With HSE06 hybrid DFT, we obtain for BOF (space group Pnma) a calculated band gap Eg of 8.89 eV. With r2SCAN meta-GGA, we obtain for Zr₂RuO₆ (space group Pmn2₁) a calculated band gap Eg of 0.00 eV. Calculations on α-P₄S₅ with HSE06 hybrid DFT yield a calculated band gap Eg of 3.18 eV. With r2SCAN+rVV10, we obtain for HgAlSiSb₃ (space group P4/nmm) a calculated band gap Eg of 0.00 eV. Calculations on ScF₃ (space group Pnna) with HSE06 hybrid DFT yield a calculated band gap Eg of 8.97 eV. Calculations on NaTlTa2O6 (space group Pnma) with r2SCANh yield a calculated band gap Eg of 2.16 eV. Calculations on BaYNiO₄ (space group Pnma) with r2SCAN+U yield a calculated band gap Eg of 0.61 eV. With r2SCAN meta-GGA, we obtain for CuZr2S4 (space group Fd-3m) a calculated band gap Eg of 0.00 eV. With r2SCAN meta-GGA, we obtain for InGa₂Ge₃ (space group P3m1) a calculated band gap Eg of 0.00 eV. Calculations on IrAl2 (space group Fm-3m) with r2SCAN meta-GGA yield a calculated band gap Eg of 0.00 eV. With r2SCAN+rVV10, we obtain for Sr2ScO3Cl (space group P-421m) a calculated band gap Eg of 4.60 eV. With r2SCAN meta-GGA, we obtain for Pt₅Cd₄In₈ (space group Amm2) a calculated band gap Eg of 0.00 eV. With r2SCAN meta-GGA, we obtain for KVTe2 (space group Cmcm) a calculated band gap Eg of 0.00 eV. Calculations on MgGa₂MoS₆ (space group C2/c) with r2SCAN meta-GGA yield a calculated band gap Eg of 0.31 eV. With HSE06 hybrid DFT, we obtain for TaTcO₄ (space group I4₁md) a calculated band gap Eg of 1.99 eV. With r2SCAN+rVV10, we obtain for Mo₃Bi (space group I4/mmm) a calculated band gap Eg of 0.00 eV.